Computed values

## reactant complex of the gas-phase abstraction Ru(Me-amd)2(CO)2 + H → Ru(CH3NC(CH2)NCH3)(Me-amd)(CO)2 + H2, doublet; Me-amd: N,N'-dimethylacetamidinate
PW6B95-D3(BJ)//ωB97X-D3(BJ) results
remark: not checked against measurements
enthalpy at 298 K relative to the separated reactants: -1.7 kJ/mol

## complex formed between Si(OCH3)3(CH2CH2CH3) and SiH(OSiH3)3 before they react in the gas phase to yield Si(OCH3)2(CH2CH2CH3)(Si(OSiH3)3) and CH3OH, singlet; second reactant: a molecular model of a hydride; surface modeled: silica
PBE0-D3(BJ)//ωB97X-D3(BJ) results
remark: not checked against measurements
enthalpy at 298 K relative to the separated reactants: -32.9 kJ/mol

## gas-phase MoO2I2···Al(CH3)3 adduct formed prior to ligand exchange to MoO2(CH3)I and Al(CH3)2I, spin multiplicity 1
r2SCAN-D4//ωB97X-D3(BJ) results
remark: not checked against measurements
enthalpy at 298 K relative to the separated reactants: -54.4 kJ/mol

## gas-phase MoOCl3···AlI3 adduct formed prior to ligand exchange to MoOCl2I and AlClI2, spin-1/2 state
ωB97M-V//ωB97X-D3(BJ) results
remark: not checked against measurements
enthalpy at 298 K relative to the separated reactants: -93.2 kJ/mol